[PBE0-D3(BJ)/SMD//B3LYP-D4 with no outer waters and a literature proton hydration energy] the aqueous half-reaction [Fe(CN)6]³⁻ + e⁻ ⇌ [Fe(CN)6]⁴⁻, ligand, in any protonation state: cyanide (remark: the same calculation in ωB97M-V/SMD missed its lab check; the method's mean absolute error on like measurements is 0.38 V; a species' energy may be somewhat high, as it was relaxed in another filling of its open shell): standard reduction potential vs SHE = -0.20 V